Computed values

When the aqueous 1:1 reaction between [TiO(OH)4]²⁻ and neutral C2H2O4 yielding [TiO(C2O4)(OH)2]²⁻ with loss of 2 H2O (ligand, in any protonation state: oxalate) is calculated with r2SCAN-D4/SMD//B3LYP-D4 with no outer waters (remark: not checked against measurements, and ωB97M-V/SMD's mean absolute error on binding constants is 8.1 log units), the base-10 logarithm of the equilibrium constant at 25 °C is 27.5.
When the reaction [MoO4]²⁻ + C4H6O6 ⇌ [MoO2(C4H3O6)(OH)(H2O)]²⁻ in aqueous solution (ligand, in any protonation state: L-tartrate) is calculated with r2SCAN-D4/SMD//B3LYP-D4 with 12 explicit outer waters (remark: not checked against measurements, and ωB97M-V/SMD's mean absolute error on binding constants is 1.8 log units), the base-10 logarithm of the equilibrium constant at 25 °C is 6.0.
When [TiO(H2O)5]^2+ + H4SiO4 <=> [Ti(H3SiO4)(OH)(H2O)4]^2+ + H2O (aqueous) (ligand, in any protonation state: silicate) is calculated with r2SCAN-D4/SMD//B3LYP-D4 with 12 explicit outer waters (remark: not checked against measurements, and ωB97M-V/SMD's mean absolute error on binding constants is 1.8 log units), the base-10 logarithm of the equilibrium constant at 25 °C is 3.4.
When the reaction [VO2(OH)2]⁻ + C2H5NO2 ⇌ [VO2(C2H4NO2)(OH)]⁻ + H2O in aqueous solution (ligand, in any protonation state: glycinate) is calculated with DLPNO-CCSD(T)/CBS//B3LYP-D4 plus ωB97M-V/SMD solvation with no outer waters (remark: not checked against measurements, and ωB97M-V/SMD's mean absolute error on binding constants is 8.1 log units; a large T1 diagnostic), the base-10 logarithm of the equilibrium constant at 25 °C is 2.2.
We ran PBE0-D3(BJ)/SMD//B3LYP-D4 with 12 explicit outer waters on the reaction [CrO3(OH)]⁻ + HF ⇌ [CrO3F]⁻ + H2O in aqueous solution (remark: not checked against measurements, and ωB97M-V/SMD's mean absolute error on binding constants is 1.8 log units) and found that its base-10 logarithm of the equilibrium constant at 25 °C is -0.5.
When the reaction of [Ge(OH)6]²⁻ with H2O2 in water to give [Ge(HO2)(OH)5]²⁻ and H2O (ligand, in any protonation state: peroxide) is calculated with ωB97M-V/SMD//B3LYP-D4 with 12 explicit outer waters plus a DLPNO-CCSD(T) correction found without them (remark: not checked against measurements, and ωB97M-V/SMD's mean absolute error on binding constants is 1.8 log units), the base-10 logarithm of the equilibrium constant at 25 °C is 4.1.
When the ligand exchange [Zr(OH)4(H2O)2] + C2F3O2⁻ + H⁺ → [Zr(C2F3O2)(OH)3(H2O)2] + H2O in water (ligand, in any protonation state: trifluoroacetate) is calculated with DLPNO-CCSD(T)/CBS//B3LYP-D4 plus ωB97M-V/SMD solvation with no outer waters and a literature proton hydration energy (remark: not checked against measurements, and ωB97M-V/SMD's mean absolute error on binding constants is 8.1 log units), the base-10 logarithm of the equilibrium constant at 25 °C is 8.0.
When the reaction [B(OH)3] + H3PO4 ⇌ [B(H2PO4)(OH)2] + H2O in aqueous solution (ligand, in any protonation state: phosphate) is calculated with r2SCAN-D4/SMD//B3LYP-D4 with no outer waters (remark: not checked against measurements, and ωB97M-V/SMD's mean absolute error on binding constants is 8.1 log units), the base-10 logarithm of the equilibrium constant at 25 °C is -2.6.
When the reaction [MoO2(H2PO4)(OH)(H2O)2] + H3PO4 ⇌ [MoO2(H2PO4)2(H2O)2] + H2O in aqueous solution (ligand, in any protonation state: phosphate) is calculated with ωB97M-V/C-PCM//B3LYP-D4 with no outer waters (remark: not checked against measurements, and ωB97M-V/SMD's mean absolute error on binding constants is 8.1 log units), the base-10 logarithm of the equilibrium constant at 25 °C is 0.6.
When the aqueous equilibrium [SiO2(OH)2]²⁻ + C4H6O6 ⇌ [Si(C4H3O6)(OH)3]²⁻ + H2O (ligand, in any protonation state: L-tartrate) is calculated with ωB97M-V/SMD//B3LYP-D4 with 12 explicit outer waters (remark: not checked against measurements, and ωB97M-V/SMD's mean absolute error on binding constants is 1.8 log units), the base-10 logarithm of the equilibrium constant at 25 °C is 18.5 and the ΔG° of reaction at 25 °C is -105.5 kJ/mol.
We ran PBE0-D3(BJ)/SMD//B3LYP-D4 with no outer waters and a literature proton hydration energy on the ligand exchange [NbO(OH)3(H2O)2] + NO3⁻ + H⁺ → [NbO(NO3)(OH)2(H2O)2] + H2O in water (ligand, in any protonation state: nitrate) (remark: not checked against measurements, and ωB97M-V/SMD's mean absolute error on binding constants is 8.1 log units) and found that its base-10 logarithm of the equilibrium constant at 25 °C is 2.4.
We ran r2SCAN-D4/SMD//B3LYP-D4 with no outer waters on the reaction [GeF4(OH)(H2O)]⁻ + HF ⇌ [GeF5(H2O)]⁻ + H2O in aqueous solution (remark: not checked against measurements, and ωB97M-V/SMD's mean absolute error on binding constants is 8.1 log units) and found that its base-10 logarithm of the equilibrium constant at 25 °C is 7.3.